hexagonal Hf2NbZn6 (space group P6/mmm, no. 191) | r2SCAN meta-GGA | avg. Bader charge (Hf) 1.33 e | avg. Bader charge (Nb) 0.88 e | avg. Bader charge (Zn) -0.59 e
triclinic C11H14OS (space group P-1, no. 2) | r²SCAN+rVV10 | avg. Bader charge (C) 0.04 e | avg. Bader charge (H) 0.05 e | avg. Bader charge (O) -1.21 e | avg. Bader charge (S) 0.06 e
monoclinic SrFe2(SO3)4 (space group P2/m, no. 10) | r²SCAN+U | avg. Bader charge (Sr) 1.72 e | avg. Bader charge (Fe) 2.01 e | avg. Bader charge (S) 2.64 e | avg. Bader charge (O) -1.36 e
Au6Zn5Ga (space group Cmmm) | r2SCAN meta-GGA | avg. Bader charge (Au) -0.64 e | avg. Bader charge (Zn) 0.63 e | avg. Bader charge (Ga) 0.66 e
tetragonal Al11S16 (space group P-4m2, no. 115) | r2SCAN meta-GGA | avg. Bader charge (Al) 2.34 e | avg. Bader charge (S) -1.61 e
NiCuAu (space group Cmcm) | r2SCAN meta-GGA | avg. Bader charge (Ni) 0.16 e | avg. Bader charge (Cu) 0.28 e | avg. Bader charge (Au) -0.45 e
orthorhombic HfGaSi (space group Cmcm, no. 63) | r2SCAN meta-GGA | avg. Bader charge (Hf) 1.39 e | avg. Bader charge (Ga) -0.39 e | avg. Bader charge (Si) -1.01 e
ZnIn2Ga3 (space group Cm) | r2SCAN meta-GGA | avg. Bader charge (Zn) -0.17 e | avg. Bader charge (In) 0.27 e | avg. Bader charge (Ga) -0.12 e
AgIn (space group P-6m2) | r2SCAN meta-GGA | avg. Bader charge (Ag) -0.20 e | avg. Bader charge (In) 0.20 e
monoclinic Rb2Na3TlI6 (space group C2/m, no. 12) | r²SCAN+rVV10 | avg. Bader charge (Rb) 0.81 e | avg. Bader charge (Na) 0.87 e | avg. Bader charge (Tl) 0.59 e | avg. Bader charge (I) -0.80 e
monoclinic Na2DyBiSe4 (space group P2/m, no. 10) | r²SCAN+rVV10 | avg. Bader charge (Na) 0.86 e | avg. Bader charge (Dy) 1.89 e | avg. Bader charge (Bi) 1.21 e | avg. Bader charge (Se) -1.20 e
trigonal TlMnFeCl6 (space group P312, no. 149) | r²SCAN+U+rVV10 | avg. Bader charge (Tl) 0.80 e | avg. Bader charge (Mn) 1.46 e | avg. Bader charge (Fe) 1.69 e | avg. Bader charge (Cl) -0.66 e
Cr4InGaN2 (space group P-6m2) | r2SCAN meta-GGA | avg. Bader charge (Cr) 1.04 e | avg. Bader charge (In) -0.39 e | avg. Bader charge (Ga) -0.54 e | avg. Bader charge (N) -1.61 e
monoclinic Ba6AgBi2I3 (space group C2/m, no. 12) | r²SCAN+rVV10 | avg. Bader charge (Ba) 1.29 e | avg. Bader charge (Ag) -1.46 e | avg. Bader charge (Bi) -1.82 e | avg. Bader charge (I) -0.88 e
hexagonal BaCu2 (space group P6/mmm, no. 191) | r2SCAN meta-GGA | avg. Bader charge (Ba) 1.18 e | avg. Bader charge (Cu) -0.59 e
trigonal TiVSnC (space group P-3m1, no. 164) | r2SCAN meta-GGA | avg. Bader charge (Ti) 1.49 e | avg. Bader charge (V) 1.23 e | avg. Bader charge (Sn) -0.75 e | avg. Bader charge (C) -1.97 e
orthorhombic MnAsS (space group Pmn2_1, no. 31) | r2SCAN meta-GGA | avg. Bader charge (Mn) 1.09 e | avg. Bader charge (As) -0.20 e | avg. Bader charge (S) -0.89 e
tetragonal CaZrAs (space group P4/nmm, no. 129) | r2SCAN meta-GGA | avg. Bader charge (Ca) 1.36 e | avg. Bader charge (Zr) 0.59 e | avg. Bader charge (As) -1.95 e
T′-lanthanum cuprate | r2SCAN meta-GGA | avg. Bader charge (La) 2.11 e | avg. Bader charge (Cu) 1.02 e | avg. Bader charge (O) -1.31 e
tetragonal LaZn2PN4 (space group I-42m, no. 121) | r2SCAN meta-GGA | avg. Bader charge (La) 1.96 e | avg. Bader charge (Zn) 1.07 e | avg. Bader charge (P) 3.52 e | avg. Bader charge (N) -1.90 e
tetragonal Sc3VNi12 (space group P4/mmm, no. 123) | r2SCAN meta-GGA | avg. Bader charge (Sc) 1.50 e | avg. Bader charge (V) 1.15 e | avg. Bader charge (Ni) -0.47 e
monoclinic Na2Cu(CO3)(SO4) (space group P2_1/m, no. 11) | r²SCAN+U | avg. Bader charge (Na) 0.91 e | avg. Bader charge (Cu) 1.24 e | avg. Bader charge (C) 2.37 e | avg. Bader charge (S) 4.07 e | avg. Bader charge (O) -1.36 e
MoMnInC (space group P-3m1) | r2SCAN meta-GGA | avg. Bader charge (Mo) 0.77 e | avg. Bader charge (Mn) 0.82 e | avg. Bader charge (In) -0.15 e | avg. Bader charge (C) -1.44 e
Pd3Cu2In2 (space group C2/m) | r2SCAN meta-GGA | avg. Bader charge (Pd) -0.48 e | avg. Bader charge (Cu) 0.07 e | avg. Bader charge (In) 0.66 e
cubic Co2PdSe4 (space group Fd-3m, no. 227) | r2SCAN meta-GGA | avg. Bader charge (Co) 0.54 e | avg. Bader charge (Pd) 0.12 e | avg. Bader charge (Se) -0.30 e
tetragonal TiPt12In3 (space group P4/mmm, no. 123) | r2SCAN meta-GGA | avg. Bader charge (Ti) 1.71 e | avg. Bader charge (Pt) -0.43 e | avg. Bader charge (In) 1.13 e
cubic Ga8As7P (space group F-43m, no. 216) | r2SCAN meta-GGA | avg. Bader charge (Ga) 0.78 e | avg. Bader charge (As) -0.77 e | avg. Bader charge (P) -0.89 e
hexagonal SnTe2 (tin ditelluride) (space group P6_3mc, no. 186) | r²SCAN+rVV10 | avg. Bader charge (Sn) 0.84 e | avg. Bader charge (Te) -0.42 e
trigonal GdMg2MnH8 (space group P-3m1, no. 164) | r2SCAN meta-GGA | avg. Bader charge (Gd) 1.89 e | avg. Bader charge (Mg) 1.66 e | avg. Bader charge (Mn) 0.11 e | avg. Bader charge (H) -0.67 e
Hf6Co5Ru (space group Immm) | r2SCAN meta-GGA | avg. Bader charge (Hf) 1.41 e | avg. Bader charge (Co) -1.30 e | avg. Bader charge (Ru) -1.94 e
La2Pd2Sb (space group P4/mbm) | r2SCAN meta-GGA | avg. Bader charge (La) 1.48 e | avg. Bader charge (Pd) -1.02 e | avg. Bader charge (Sb) -0.92 e
MgRuPtGa (space group Pmmm) | r2SCAN meta-GGA | avg. Bader charge (Mg) 1.62 e | avg. Bader charge (Ru) -0.76 e | avg. Bader charge (Pt) -1.34 e | avg. Bader charge (Ga) 0.48 e